CsPuF3 (C2/m) by HSE06 hybrid DFT -> calculated band gap 0.8 eV